Calculated properties

According to r2SCAN+rVV10 on rev-vdW-DF2 geometries, an ordered monolayer of the sulfonic acid C8H18O3S (R-SO3H → RSO3* + ½ H2, R = octyl) on clean Ag(111) (3.47 molecules per nm², 1 per cell) (remark: not checked against measurements) has an energy change per molecule on reaction of the gas with the uncoated surface (negative if energy is released) of -1.63 eV and a work function of the unfunctionalized surface of 4.56 eV.
At the harmonic transition-state theory on optB88-vdW//rev-vdW-DF2 level, CHCHCCHCHC* → CHCHCCHCH* + C* on Rh(100) (remark: the same calculation in rev-vdW-DF2 missed its lab check on barriers) shows a log10 of the forward rate coefficient in s⁻¹ at 200 °C of 4.8, a log10 of the forward rate coefficient in s⁻¹ at 300 °C of 6.2, a log10 of the forward rate coefficient in s⁻¹ at 400 °C of 7.3 and a log₁₀(k_−1/s⁻¹), reverse step, per site with θ = 1 for each reacting adsorbate, T = 300 °C of 0.3.